Calculated properties

- Al1 Rh1 (Pm-3m), Si diffusion via vacancies, Al sublattice, paired with V_Al, rich limits at the elemental references or the onset of spontaneous vacancy formation, other compounds not considered: DFT (r2SCAN) (remark: this method missed its lab check; diffusion in real samples may be far faster) activation energy of diffusion with equilibrium vacancies (Rh-rich) 1.99 eV, activation energy of diffusion with equilibrium vacancies (Al-rich) 3.78 eV
- Al3 Ru2 (I4/mmm), Nb diffusion via vacancies, initial Nb substitution on the Ru sublattice with an Ru vacancy, most stable pair places Nb on an Al site, chemical-potential bounds set by the pure elements or zero vacancy formation energy, no other compounds considered: PBEsol on r²SCAN geometries (remark: the same calculation in r2SCAN missed its lab check; an upper bound; diffusion in real samples may be far faster) activation energy of diffusion with equilibrium vacancies (Ru-rich) 5.41 eV, activation energy of diffusion with equilibrium vacancies (Al-rich) 3.73 eV